{"formula": "PbF2(111) [Fm-3m]/TlI(010) [Cmcm] heterojunction, lattice match 2", "xc": "r2SCAN+rVV10 with HSE06 band edges", "valence band step from TlI to PbF2 [eV]": -2.00, "conduction band step from TlI to PbF2 [eV]": 1.18}
{"formula": "ZrSiS/ML MoS2", "xc": "r2SCAN+rVV10 with HSE06 band edges", "remark": "this method failed a lab check: a barrier's change between two contacts, against spectra", "Φ_Bn [eV]": 0.725, "Φ_Bp [eV]": 1.35}
{"formula": "Fm-3m Al(111) on R-3c Cr2O3(0001)", "xc": "r2SCAN+rVV10", "shortest nearest-neighbor distance across the interface [Å]": 1.85, "interfacial dipole [eV]": 0.896}
{"formula": "ScNi6In6", "sg": "P6/mmm", "xc": "r2SCAN", "mass density [g/cc]": 8.65, "energy above the convex hull of competing phases [meV per atom]": 77, "cohesion energy [eV/atom]": 3.79, "total density of states (TDOS) at E_F [per eV per atom]": 0.58}
{"formula": "KF(100) [Fm-3m]/MgSc2S4(100) [Fd-3m] heterojunction", "xc": "r2SCAN+rVV10 with HSE06 band edges", "valence band step from MgSc2S4 to KF [eV]": -2.63, "conduction band step from MgSc2S4 to KF [eV]": 3.16}
{"formula": "β-(AlxGa1−x)2O3 (x = 0.25)/β-Al1.5In0.25Ga0.25O3 interface (substrate: β-Al1.25In0.5Ga0.25O3(−201))", "xc": "a dielectric-dependent hybrid with spin–orbit coupling", "remark": "this method failed a lab check: barrier for holes", "valence band step from β-Al1.5In0.25Ga0.25O3 to β-Al0.5Ga1.5O3 [eV]": 0.202}
{"formula": "a-SiO2/a-HfO2 interface with LiO_x interlayer", "xc": "r2SCAN", "remark": "a learned potential made the glass", "increase in stack thickness [Å]": 0.933, "ΔE per cation vs. crystalline oxide [eV]": -0.666}
{"formula": "LaBN2", "sg": "P-1", "xc": "r2SCAN", "B_0 [GPa]": 128}
{"formula": "MgI2(0001) [P-3m1] on a Bi2GeTe4(0001) [R-3m] substrate", "xc": "r2SCAN+rVV10", "separation work [J/m2]": 0.222, "shortest nearest-neighbor distance across the interface [Å]": 4.19, "interfacial dipole [eV]": -0.172}
{"formula": "TiW2B6", "sg": "R-3m", "xc": "r2SCAN", "ΔH_f [eV/atom]": -0.61}
{"formula": "Pnma MoO3(100) on Fm-3m PbSe(110)", "xc": "r2SCAN+rVV10", "separation work [J/m2]": 0.419, "shortest nearest-neighbor distance across the interface [Å]": 2.71, "interfacial dipole [eV]": 2.17}
{"formula": "NaBr(110) [Fm-3m] on an AgYTe2(100) [P-421m] substrate", "xc": "r2SCAN+rVV10", "separation work [J/m2]": 0.416, "shortest nearest-neighbor distance across the interface [Å]": 2.77, "interfacial dipole [eV]": -2.17}